Computed values

A neutral chromium vacancy (V_Cr) in Cr2 Nb1 Se6 in C2/m, #12 (periodic cell with 27 atoms) was studied in r2SCAN+rVV10, where its density of states within about 0.4 eV of the Fermi level equals 0.342 states/eV per atom, its spin polarisation near the Fermi level equals 52.72 %, its net spin moment of the cell equals 13.12 μB and its largest spin moment on one atom equals 2.912 μB.

Cu substituting for Zn (site 4 of 4) in Hg2Zn4STe5 in P1 (1 in 12) was studied in PBEsol, where its substitution energy equals 1.08 eV.

A (001) slab of Ni1 Pd4 (≈9-Å-thick layer, film plane {100} in the underlying cubic frame, outermost Pd exchanged for Li) was studied in PBEsol, where its net moment equals 0.15 μB per atom.

The (110) face of Br1 Cl1 Pb1 in Pnma, #62 (d_slab = 7.8 Å) was studied in SOGGA, where its ionization potential equals 6.67 eV.

Bi3 In1 Se6 in Cmc2₁, #36 was studied in HSE06, where its volume equals 29.3 Å³ per atom.

Within r2SCAN, Al2 Pr1 Si2 in P3̄m1, #164 is found to have a net moment of 0.50 μB per atom.

Within HSEsol, C1 N1 in Pnnm, #58 is found to have a calculated band gap of 5.18 eV.

Within PBEsol+D3(BJ), an antimony-for-selenium substitution (Sb_Se) (site 2 of 2) in S1 Se2 in P2₁, #4 (1/24 substitution) is found to have a net spin moment of the cell of 0.999 μB and a largest spin moment on one atom of 0.261 μB.

S3 Sr4 in R3̄m, #166 was studied in LDA (remark: doubtful: it includes the strain energy of another functional's geometry), where its energy of formation equals -1.93 eV per atom.

The (100) face of Ir2 Rh1 in I4/mmm, #139 (d_slab = 5.4 Å) was studied in MACE-MPA-0 (machine-learned potential), where its surface energy equals 2.82 J/m².

Within OFR2, Ga substituting for Si (10-fold site) in Y5Si3 in Fmmm (1 in 12) (remark: doubtful: it includes the strain energy of another functional's geometry) is found to have a substitution energy of 0.17 eV.

The (010) face of Co2 La2 Mg1 in Immm, #71 (d_slab = 5.7 Å) was studied in AM05 (remark: doubtful: it includes the strain energy of another functional's geometry), where its surface energy equals 1.08 J/m².

Within HISS, the (010) face of ordered Cd₀.₂₅Zn₀.₇₅Se₀.₅Te₀.₅ in Cm, #8 (d_slab = 10.5 Å) (remark: doubtful: it includes the strain energy of another functional's geometry) is found to have a surface energy of 0.28 J/m².

Within HSE06, the (100) face of In1 S2 Se2 Ta2 in Imm2, #44 (d_slab = 8.5 Å) is found to have a calculated band gap of 0.00 eV.

Within SOGGA, Y4N3 in I4/mmm (remark: doubtful: it includes the strain energy of another functional's geometry) is found to have an energy of formation of -1.55 eV per atom.

Within MS2, the (101̄0) face of Fr2 I6 Th1 in P3̄m1, #164 (d_slab = 21.8 Å) is found to have an electron affinity of 2.37 eV.

Within HISS, the (100) surface of BaZnTiSe4 in P4/nbm (4.1 Å film) is found to have an electron affinity of 3.13 eV.

Within r2SCAN, the (101̄1) face of K1 O3 Ru1 in R3̄m, #166 (d_slab = 13.4 Å) is found to have a surface energy of 0.47 J/m².

Within rev-vdW-DF2, Mo1 S5 Se3 W2 Zr1 in Pm, #6 (remark: doubtful) is found to have an extinction coefficient at 589 nm of 0.720.

The (100) face of Cu2 Pu1 Si2 in I4/mmm, #139 (d_slab = 5.9 Å) was studied in LDA (remark: not the ground state), where its work function equals 4.25 eV.

The (100) face of Ag4 Pd3 in Immm, #71 (d_slab = 7.0 Å) was studied in PBEsol, where its density of states within about 0.2 eV of the Fermi level equals 0.482 states/eV per atom.

Al8 Nb1 Ti3 in Cm, #8 was studied in PBEsol, where its energy of formation equals -0.42 eV per atom.

A (110) slab of Al1 Cu1 Mn1 Pt1 (~11 Å thick, outermost Al replaced by Ga) was studied in PBEsol, where its work function equals 4.67 eV.

Within r2SCAN+rVV10, the (112̄0) face of Co2 La1 Ru1 in R3m, #160 (d_slab = 4.1 Å) (remark: doubtful: it includes the strain energy of another functional's geometry) is found to have a surface energy of 1.86 J/m².

CuTa2O6 in P-1 was studied in PBEsol (remark: not the ground state; without LO-TO splitting), where its top optical phonon equals 856 cm⁻¹.

The (010) face of Cr1 Si2 in Fddd, #70 (d_slab = 9.5 Å) was studied in PBEsol, where its work function equals 4.82 eV. Measurements on Cr1 Si2 (C40, P6222) find a work function of 3.9 eV.

Ga substituting for Si (site 2 of 2) in Pt10GeSi4 in P-1 (1 in 8) was studied in HSE06 (remark: doubtful: it includes the strain energy of another functional's geometry), where its substitution energy equals 0.26 eV.

Within TM, Y3Co2Al9 in C2/m is found to have a density of states within about 0.4 eV of the Fermi level of 0.428 states/eV per atom.

Within r2SCAN, the (11-20) surface of Ta3AsP2 in P-6m2 (5.0 Å film) is found to have a work function of 4.45 eV.

Within PBEsol, ordered AcLa₂O₄I₀.₅Br₀.₅ in I4/mmm, #139 is found to have a mean electron mass of 0.45 electron masses.

Within r2SCAN, the (100) face of Ga1 La2 Ni2 in Cmmm, #65 (d_slab = 9.8 Å) is found to have a density of states within about 0.2 eV of the Fermi level of 0.739 states/eV per atom.

A cadmium-for-indium substitution (Cd_In) in In1 La1 Pd1 Pt1 in R3m, #160 (1/8 substitution) was studied in SOGGA (remark: doubtful: it includes the strain energy of another functional's geometry), where its substitution energy equals 0.47 eV.